MgLa2Pt2Al3 (Cm), (010) surface, 10.8 Å film | DFT-PBEsol | work function: 3.71 eV
AlPRu₂ (Cmcm), (100) face, 7.7 Å thin film | DFT-PBEsol | work function: 4.36 eV
Bi₂Li₃Nd (P3̄m1), (101̄0) face, 4.0 Å thin film | DFT-r2SCAN | work function: 3.38 eV
alpha-B (R-3m), (10-11) surface, 8.0 Å film | DFT (LDA) | work function: 4.97 eV [experimental value: B (phase not stated): work function = 4.5 eV (photoelectric)]
Al₈CuRh₂ (C2/m), (010) face, 13.6 Å thin film | OFR2 | work function: 4.31 eV
Ag₄Al₃ (Immm), (100) face, 4.6 Å thin film | DFT-PBEsol | work function: 4.41 eV
Nb₂Ta (I4/mmm), (001) face, 4.9 Å thin film | DFT-HSE06 | work function: 3.53 eV
HfZrMo, (100) film, about 8 Å thick | DFT-r2SCAN | work function: 3.32 eV
Ta4Ga2C (Pbam), (100) surface, 3.6 Å film | DFT-HSE06 | work function: 4.10 eV
Al₄Mo (I4/m), (100) face, 13.1 Å thin film | DFT-r2SCAN | work function: 4.63 eV
CaF₆Sb (R3̄), (101̄0) face, 8.7 Å thin film | SG4 | work function: 5.90 eV
CoNb₂Rh (P4/mmm), (110) face, 7.9 Å thin film | DFT-PBEsol | work function: 4.30 eV
Pd8Ag (I4/mmm), (110) surface, 11.7 Å film | DFT-r2SCAN | work function: 5.08 eV
BaCu₂Ga₅ (Immm), (010) face, 10.6 Å thin film | DFT-r2SCAN | work function: 3.98 eV
In₂NY₆ (Fm3̄m), (111) face, 22.1 Å thin film | DFT-HSE06 | work function: 3.60 eV
Ni5AlSe2 (I4/mmm), sheet, 3 layers | vdW-DF3-opt1 | work function: 4.94 eV
HfTi3Pd2 (P4mm), (110) surface, 8.8 Å film | r2SCAN+rVV10 | work function: 4.07 eV
TiIr2In (P4/mmm), (110) surface, 6.3 Å film | DFT-HSE06 | work function: 4.54 eV
CuRhTi₆ (I4/mmm), (100) face, 8.5 Å thin film | HISS | work function: 4.07 eV
F₆InPt (C2/m), 2D form, 2 layers thick | HSE06+D3(BJ) | work function: 6.61 eV
Ba₄CaZn, (101)-oriented slab, thickness t ≈ 8 Å (ordered-cell indices), Sr substitution at the outermost Ba sites | DFT-HSE06 (remark: doubtful: this k-mesh is coarse for a metal) | work function: 2.41 eV
Mg8Bi (I4/mmm), (101) surface, 12.1 Å film | MS-PBEl | work function: 3.45 eV
NbPdZn₂ (P4/mmm), (110) face, 8.1 Å thin film | DFT-PBEsol | work function: 4.47 eV
V3W3Mo2 (Immm), (010) surface, 4.4 Å film | DFT-HSE06 | work function: 4.67 eV